First-principles data

[PET-OMAD-S (machine-learned potential)] TaNbP₂ (tantalum niobium phosphide) (Pmm2, No. 25), -2% biaxial strain parallel to (001): energy relative to the unstrained cell = 13.65 meV/atom, mean in-plane stress, positive in tension = -7.070 GPa
[DFT (LDA)] intermetallic FePt₂Ni₉ (P4/mmm, No. 123), +3% biaxial strain parallel to (110): density of states within about 0.4 eV of the Fermi level = 1.360 states/eV per atom, spin polarisation near the Fermi level = -48.57 %, largest spin moment on one atom = 2.775 μB